First-principles data

transition-state theory on optB88-vdW//r2SCAN+rVV10 run on clean Ru(0001) surface, reaction [C8H20NSi]* + Ru(EtCp)2 → EtCp* + [C8H20NSi]Ru(EtCp)* (Ru(EtCp)2 = bis(ethylcyclopentadienyl)ruthenium) at a full inhibitor layer of (tert-butyl)(dimethylamino)dimethylsilane (bound by SiMe2(tBu)(NMe2) → SiC8H20N* + ½ H2; 1.9 per nm²), in-plane cell area 1.57 nm², pressure of the gas 10 Pa (remark: not checked against measurements; from a constrained structure, not a true saddle; the final products' energy is unknown; with estimated vibrations) finished: log10(r_net / s⁻¹) per site at 150 °C, competing reactions neglected = -56.4, log10(r_net / s⁻¹) per site at 250 °C, competing reactions neglected = -45.9, log10(r_net / s⁻¹) per site at 350 °C, competing reactions neglected = -38.8
transition-state theory on rev-vdW-DF2//r2SCAN+rVV10 run on clean Cu(111) surface, reaction Ru(EtCp)2 → C14H17Ru* + H* (by C-H scission; Ru(EtCp)2 = bis(ethylcyclopentadienyl)ruthenium) at a full inhibitor layer of (dimethylamino)dimethyl(octyl)silane (bound by SiMe2(nOct)(NMe2) → SiC12H28N* + ½ H2; 1.3 per nm²), less one molecule per cell,, in-plane cell area 1.48 nm², pressure of the gas 10 Pa (remark: not checked against measurements; assumes that the H is carried off; with estimated vibrations) finished: log10(r_net / s⁻¹) per site at 150 °C, competing reactions neglected = -4.0, log10(r_net / s⁻¹) per site at 250 °C, competing reactions neglected = -3.3, log10(r_net / s⁻¹) per site at 350 °C, competing reactions neglected = -2.8
transition-state theory on HSE06-D3(BJ)//r2SCAN+rVV10 run on native oxide of molybdenum, modeled as amorphous MoO3 with 4.1 OH per nm², reaction Mo(C6H6)2 → Mo(C6H6)* + C6H6, in-plane cell area 1.46 nm², pressure of the gas 10 Pa (remark: r2SCAN+rVV10 missed its lab check on sticking probabilities; a higher saddle may lie on the way; a lower path may exist; a structure isn't fully relaxed; from a constrained structure, not a true saddle; its electronic state is in doubt; one patch of a glass that a learned potential made; other bonds change too; the path was followed in a higher electronic state; with estimated vibrations) finished: log10(r_net / s⁻¹) per site at 150 °C, competing reactions neglected = 0.2, log10(r_net / s⁻¹) per site at 250 °C, competing reactions neglected = 3.0, log10(r_net / s⁻¹) per site at 350 °C, competing reactions neglected = 4.1, log10(r_net / s⁻¹) per site at 450 °C, competing reactions neglected = 4.1
transition-state theory on HSE06-D3(BJ)//r2SCAN+rVV10 run on hydroxylated wurtzite ZnO(0001), with 5.6 bridging OH per nm², reaction O-H* + Ru(EtCp)2 → O-Ru(EtCp)* + EtCpH (Ru(EtCp)2 = bis(ethylcyclopentadienyl)ruthenium), 1.08 nm² cell, gas at 10 Pa (remark: r2SCAN+rVV10 missed its lab check on sticking probabilities; a higher saddle may lie on the way; the polar slab has an unscreened field) finished: log10(r_net / s⁻¹) per site at 150 °C, competing reactions neglected = -13.2, log10(r_net / s⁻¹) per site at 250 °C, competing reactions neglected = -10.2, log10(r_net / s⁻¹) per site at 350 °C, competing reactions neglected = -8.7, log10(r_net / s⁻¹) per site at 450 °C, competing reactions neglected = -7.6
transition-state theory on rev-vdW-DF2//r2SCAN+rVV10 run on amorphous Si3N4 with 4.3 NH2 and 4.3 NH per nm², reaction [C9H21NO3Si]H* + HfCl4 → [C9H21NO3Si]HfCl3* + HCl at a full inhibitor layer of (3-aminopropyl)triethoxysilane (bound by APTES → SiC9H22NO3* + H*; 1.7 per nm²), 1.16 nm² cell, gas at 10 Pa (remark: not checked against measurements; from a constrained structure, not a true saddle; its edge-sharing tetrahedra may be unusually reactive; one patch of a glass that a learned potential made; the products lie above the transition state; the reference layer relaxed to a lower form; the slab has a lower form; with estimated vibrations) finished: log10(r_net / s⁻¹) per site at 150 °C, competing reactions neglected = -6.2, log10(r_net / s⁻¹) per site at 250 °C, competing reactions neglected = -2.5, log10(r_net / s⁻¹) per site at 350 °C, competing reactions neglected = -0.3
transition-state theory on HSE06-D3(BJ)//r2SCAN+rVV10 run on a-SiO2 with a surface OH coverage of 4.1 per nm², reaction OH* + Si(OH)(OtBu)3 → C12H27O4Si* + H2O (Si(OH)(OtBu)3 = tris(tert-butoxy)(hydroxy)silane) at a full inhibitor layer of (dimethylamino)trimethylsilane (bound by SiMe3(NMe2) + H* → SiC3H9* + C2H7N; 2.8 per nm²), in-plane cell area 1.45 nm², pressure of the gas 10 Pa (remark: not checked against measurements; one patch of a glass that a learned potential made; the slab has a lower form; with estimated vibrations) finished: log10(r_net / s⁻¹) per site at 150 °C, competing reactions neglected = -29.1, log10(r_net / s⁻¹) per site at 250 °C, competing reactions neglected = -24.1, log10(r_net / s⁻¹) per site at 350 °C, competing reactions neglected = -20.8
transition-state theory on r2SCAN+rVV10 run on clean W(110) surface, reaction MoCl5 → MoCl4* + Cl* at a full inhibitor layer of (dimethylamino)dimethyl(3,3,3-trifluoropropyl)silane (bound by SiMe2(C2H4CF3)(NMe2) → SiC6H13NF3* + CH3*; 1.3 per nm²), less one molecule per cell,, in-plane cell area 1.48 nm², pressure of the gas 10 Pa (remark: not checked against measurements; a higher saddle may lie on the way; an unconfirmed saddle; other bonds change too; with estimated vibrations) finished: log10(r_net / s⁻¹) per site at 250 °C, competing reactions neglected = 4.1, log10(r_net / s⁻¹) per site at 400 °C, competing reactions neglected = 4.1, log10(r_net / s⁻¹) per site at 550 °C, competing reactions neglected = 4.0
transition-state theory on HSE06-D3(BJ)//r2SCAN+rVV10 run on wurtzite-type CoO(0001) surface with a bridging OH coverage of 5.7 nm⁻² (model of the native oxide of Co), reaction [C4H9O3P]* + HfCl4 → Cl* + [C4H9O3P]HfCl3* at a full inhibitor layer of butylphosphonic acid (bound by BuPO3H2 → PC4H10O3* + H*; 2.8 per nm²), less one molecule per cell,, in-plane cell area 1.40 nm², pressure of the gas 10 Pa (remark: not checked against measurements; from a constrained structure, not a true saddle; the product can fall back, so it assumes a further step that takes 1 s; with estimated vibrations) finished: log10(r_net / s⁻¹) per site at 150 °C, competing reactions neglected = -9.7, log10(r_net / s⁻¹) per site at 250 °C, competing reactions neglected = -7.6, log10(r_net / s⁻¹) per site at 350 °C, competing reactions neglected = -6.2
transition-state theory on r2SCAN+rVV10 run on bare Rh(111), reaction MoO2Cl2 → MoOCl2* + O* at a full inhibitor layer of aniline (bound by aniline → C6H6N* + ½ H2; 3.0 per nm²), 0.99 nm² cell, gas at 10 Pa (remark: not checked against measurements; an unconfirmed saddle; r2SCAN+rVV10's magnetism here may be an artefact; the product can fall back, so it assumes a further step that takes 1 s; with estimated vibrations) finished: log10(r_net / s⁻¹) per site at 250 °C, competing reactions neglected = -10.8, log10(r_net / s⁻¹) per site at 400 °C, competing reactions neglected = -11.4, log10(r_net / s⁻¹) per site at 550 °C, competing reactions neglected = -11.7
transition-state theory on optB88-vdW//r2SCAN+rVV10 run on a-HfO2 with a surface OH coverage of 6.7 per nm², reaction O-[C3H9Si]* + InMe3 → O-InMe2* + [C3H9Si]Me (InMe3 = trimethylindium) at a full inhibitor layer of (dimethylamino)trimethylsilane (bound by SiMe3(NMe2) + H* → SiC3H9* + C2H7N; 2.5 per nm²), in-plane cell area 1.19 nm², pressure of the gas 10 Pa (remark: not checked against measurements; from a constrained structure, not a true saddle; one patch of a glass that a learned potential made; with estimated vibrations) finished: log10(r_net / s⁻¹) per site at 150 °C, competing reactions neglected = -15.8, log10(r_net / s⁻¹) per site at 250 °C, competing reactions neglected = -13.5, log10(r_net / s⁻¹) per site at 350 °C, competing reactions neglected = -11.9
transition-state theory on optB88-vdW//r2SCAN+rVV10 run on OH/H-terminated Si(100)-(2×1) (one of each per dimer, all OH on the same side of the dimer row), reaction Si-H* + MoCl5 → Si-Cl* + MoHCl4, in-plane cell area 1.18 nm², pressure of the gas 10 Pa (remark: r2SCAN+rVV10 missed its lab check on sticking probabilities; a lower path may exist; a lower, reacted state exists; includes a surface proton's move; with estimated vibrations) finished: log10(r_net / s⁻¹) per site at 150 °C, competing reactions neglected = -0.6, log10(r_net / s⁻¹) per site at 250 °C, competing reactions neglected = 2.3, log10(r_net / s⁻¹) per site at 350 °C, competing reactions neglected = 2.9, log10(r_net / s⁻¹) per site at 450 °C, competing reactions neglected = 2.5
transition-state theory on rev-vdW-DF2//r2SCAN+rVV10 run on clean Pt(111) surface, reaction C4H10O3P* → C4H9O3P + H* at a full inhibitor layer of butylphosphonic acid (bound by BuPO3H2 → PC4H10O3* + ½ H2; 4.8 per nm²), 1.67 nm² surface unit cell (remark: r2SCAN+rVV10 missed its lab check on layers' densities and losses; faster ways of decomposing weren't searched; other bonds change too; the reference surface relaxed to a lower form) finished: log10(r_net / s⁻¹) per site at 150 °C, competing reactions neglected = -11.4, log10(r_net / s⁻¹) per site at 250 °C, competing reactions neglected = -5.1, log10(r_net / s⁻¹) per site at 350 °C, competing reactions neglected = -0.8, log10(r_net / s⁻¹) per site at 450 °C, competing reactions neglected = 2.2
transition-state theory on rev-vdW-DF2//r2SCAN+rVV10 run on clean TiN(100), reaction [C6H13BO2]* + Ru(tmm)(CO)3 → [C6H13BO2]Ru(tmm)(CO)2* + CO (Ru(tmm)(CO)3 = tricarbonyl(trimethylenemethane)ruthenium) at a full inhibitor layer of pinacolborane (bound by HBpin → HBpin*; 2.2 per nm²), less one molecule per cell,, in-plane cell area 1.78 nm², pressure of the gas 10 Pa (remark: not checked against measurements; from a constrained structure, not a true saddle; its electronic state is in doubt; the final products' energy is unknown; with estimated vibrations) finished: log10(r_net / s⁻¹) per site at 150 °C, competing reactions neglected = -22.9, log10(r_net / s⁻¹) per site at 250 °C, competing reactions neglected = -19.0, log10(r_net / s⁻¹) per site at 350 °C, competing reactions neglected = -16.3
transition-state theory on r2SCAN+rVV10 run on clean Mo(110) surface, reaction MoOF4 → MoF4* + O* at a full inhibitor layer of acetic acid (bound by AcOH → C2H3O* + O* + ½ H2; 3.9 per nm²), in-plane cell area 1.54 nm², pressure of the gas 10 Pa (remark: not checked against measurements; no saddle was found; the product can fall back, so it assumes a further step that takes 1 s; the products lie above the transition state; with estimated vibrations) finished: log10(r_net / s⁻¹) per site at 250 °C, competing reactions neglected = -1.6, log10(r_net / s⁻¹) per site at 400 °C, competing reactions neglected = -1.3, log10(r_net / s⁻¹) per site at 550 °C, competing reactions neglected = -2.6
transition-state theory on HSE06-D3(BJ)//r2SCAN+rVV10 run on amorphous Al2O3 with 7.2 OH per nm², reaction O-H* + SiPh(OMe)3 → O-SiPh(OMe)2* + MeOH (SiPh(OMe)3 = trimethoxy(phenyl)silane), 2.22 nm² cell, gas at 10 Pa (remark: r2SCAN+rVV10 missed its lab check on sticking probabilities; a higher saddle may lie on the way; an unconfirmed saddle; from a constrained structure, not a true saddle; one patch of a glass that a learned potential made; the saddle may be that of another motion; the slab has a lower form) finished: log10(r_net / s⁻¹) per site at 150 °C, competing reactions neglected = -1.8, log10(r_net / s⁻¹) per site at 250 °C, competing reactions neglected = -0.7, log10(r_net / s⁻¹) per site at 350 °C, competing reactions neglected = -1.3, log10(r_net / s⁻¹) per site at 450 °C, competing reactions neglected = -1.8
transition-state theory on rev-vdW-DF2//r2SCAN+rVV10 run on Cu2O(100) with 5.6 bridging OH per nm² (a model of copper's native oxide), reaction [C2H5O]* + HfCl4 → Cl* + [C2H5O]HfCl3 at a full inhibitor layer of ethanol (bound by EtOH + OH* → C2H5O* + H2O; 5.6 per nm²), less one molecule per cell,, 1.43 nm² cell, gas at 10 Pa (remark: not checked against measurements; from a constrained structure, not a true saddle; in the adsorbed product the ligand only bridges to the surface; other bonds change too; the top may be a constrained point on the way into the layer; with estimated vibrations) finished: log10(r_net / s⁻¹) per site at 150 °C, competing reactions neglected = -2.8, log10(r_net / s⁻¹) per site at 250 °C, competing reactions neglected = -2.4, log10(r_net / s⁻¹) per site at 350 °C, competing reactions neglected = -2.0